Task: estimate the HSEsol result for Cs<sub>2</sub>LiBiBr<sub>6</sub> [#225].
Answer: magnetic moment 0.0 μB per atom

Q: What does r2SCAN give for Ba2TiVO6 [Fm-3m]?
A: The magnetic moment is 0.1 μB per atom.

Task: estimate the r²SCAN+rVV10 result for Ca<sub>3</sub>Al<sub>2</sub>Ir<sub>2</sub>O<sub>12</sub> [#1].
Answer: magnetic moment 0.0 μB per atom

Q: What does r²SCAN+rVV10 give for PbReO<sub>4</sub>F [#4]?
A: The magnetic moment is 0.0 μB per atom.

Q: What does r2SCAN give for brownmillerite tetracalcium aluminoferrite?
A: The magnetic moment is 0.0 μB per atom.

Q: What does HSE06 give for InThF7 [Pmmm]?
A: The magnetic moment is 0.0 μB per atom.

Q: What does r2SCAN give for SrOs<sub>2</sub>P<sub>2</sub> [#139]?
A: The magnetic moment is 0.0 μB per atom.

Q: What does r²SCAN+D4 give for Si<sub>5</sub>N<sub>2</sub>S<sub>2</sub>Cl<sub>10</sub> [#1]?
A: The magnetic moment is 0.0 μB per atom.

Q: What does r2SCAN give for Ti2Cd [I4/mmm]?
A: The magnetic moment is 0.0 μB per atom.

Task: estimate the r2SCAN result for Lu<sub>2</sub>Cu<sub>2</sub>In [#127].
Answer: magnetic moment 0.0 μB per atom

Task: estimate the r²SCAN+U result for sodium manganese trichloride (NaMnCl<sub>3</sub>) [#82].
Answer: magnetic moment 0.0 μB per atom

Task: estimate the r2SCAN result for CrVN<sub>2</sub> [#194].
Answer: magnetic moment 0.0 μB per atom